Simulation summary

Fe7Ga3 (space group C2/m), (110) surface, 10.5 Å film | BEEF-vdW | density of states within about 0.2 eV of the Fermi level 0.734 states/eV per atom | largest spin moment on one atom 2.762 μB
(10$\bar{1}$1) hexagonal GdGa$_{2}$ surface (space group #191), 10.8 Å slab | r²SCAN | density of states within about 0.2 eV of the Fermi level 0.395 states/eV per atom | spin polarisation near the Fermi level 4.24 % | largest spin moment on one atom 7.164 μB
Ta$_{4}$WMo, slab model of the (110) surface, slab thickness of about 9 Å | r²SCAN | density of states within about 0.2 eV of the Fermi level 0.840 states/eV per atom
(311) Cu3Au-type MnPt$_{3}$ surface, 3.5 Å slab | LDA | density of states within about 0.2 eV of the Fermi level 1.113 states/eV per atom | spin polarisation near the Fermi level 18.46 % | largest spin moment on one atom 4.093 μB
Zr6GaBi2 (space group P-62m), (10-10) surface, 13.3 Å film | GGA-PBEsol | density of states within about 0.2 eV of the Fermi level 0.959 states/eV per atom
(001) orthorhombic EuIrSn$_{2}$ surface (space group #63), 3.7 Å slab | HISS | density of states within about 0.2 eV of the Fermi level 0.491 states/eV per atom | spin polarisation near the Fermi level 29.82 % | largest spin moment on one atom 6.951 μB
Ca2NiCuSn4 (space group Amm2), (010) surface, 4.4 Å film | r²SCAN | density of states within about 0.2 eV of the Fermi level 0.506 states/eV per atom
(010) orthorhombic Pd$_{3}$Ag$_{2}$Sn surface (space group #65), 6.1 Å slab | r²SCAN | density of states within about 0.2 eV of the Fermi level 0.276 states/eV per atom
trigonal CoCuSn$_{2}$ (space group #164) | GGA-PBEsol | density of states within about 0.2 eV of the Fermi level 0.623 states/eV per atom | mean Fermi velocity 5.716 10⁵ m/s
(100) monoclinic CaIrB surface (space group #12), 7.0 Å slab | TASK | density of states within about 0.2 eV of the Fermi level 0.450 states/eV per atom
rhombohedral Pt$_{4}$Ag (space group #166) | r²SCAN | density of states within about 0.2 eV of the Fermi level 1.264 states/eV per atom
PtCoGe, slab model of the (010) surface, thickness ≈ 9 Å, indices referred to the ordered cell, Ru substituted for the outermost Co | GGA-PBEsol | density of states within about 0.2 eV of the Fermi level 0.954 states/eV per atom | spin polarisation near the Fermi level -27.03 % | largest spin moment on one atom 0.529 μB